Simulation summary

Q: What does AFQMC give for Li4HF3 (Pm-3m)?
A: The volume is 8.0 A^3/atom.

Task: estimate the PET-OMAD-S (machine-learned potential) result for BeRuTi2 (P4/mmm).
Answer: polycrystalline shear modulus in the Voigt-Reuss-Hill approximation 63.28 GPa, Hill-averaged Young's modulus 167.9 GPa, ω_max(Γ) of the simulation cell 469.4 cm⁻¹, energy of mixing ΔE_mix (reference states: BeTi and RuTi, both in space group Pm-3m) 75.17 meV per atom, Poisson's ratio (Hill) 0.327 and aggregate compressional wave velocity V_P 6.234 km/s

Task: estimate the HSEsol result for ruthenium nickel rhodium phosphide (Ru4NiRh3P4) (P-43m).
Answer: K_0 281 GPa

Task: estimate the DFT-PBEsol result for the Pt-Ni-Ga compound PtNi2Ga (I-4m2).
Answer: K_0 219 GPa

Q: What does DFT-r2SCAN give for rubidium potassium thallium iodide (Rb2KTlI4) (P2/m) (uniaxial [100] strain of +2.4%)?
A: The total energy per atom referenced to zero strain is 0.904 meV per atom and the uniaxial stress (+ tensile, − compressive) is 0.261 GPa.

Q: What does DFT-PBEsol give for the La-Bi compound LaBi2 (Pnma)?
A: The density of states within about 0.4 eV of the Fermi energy is 0.527 states/eV per atom.

Q: What does MACE-MPA-0 (machine-learned potential) give for Zr2Ta2CoIrSi4 (C222)?
A: The ΔH_f is -0.57 eV per atom.

Task: estimate the DFT-PBEsol result for HfZrMoCu (F-43m).
Answer: K_0 154 GPa